DFT results

[PBEsol on HSE06 geometries] alpha-alumina, Mo substituting for Al, charge 0, spin 3/2, about C3 symmetry, nucleus: Al with 6 O at 1.84 to 1.97 Å, 2.84 Å from the atom with the most spin, mean of 3 alike: ²⁷Al C_Q = -1.83 MHz, local spin population from Voronoi analysis = 0.007 electrons
[PBEsol on HSE06 geometries] wurtzite AlN in P63mc, Mg on Al's site next to Si on Al's site, charge +1, spin 1/2, about C1 symmetry, nucleus: Al with 4 N at 1.89 to 1.90 Å, 2.87 Å from the atom with the most spin (remark: the sign means little, as η is near 1): ²⁷Al C_Q = 1.38 MHz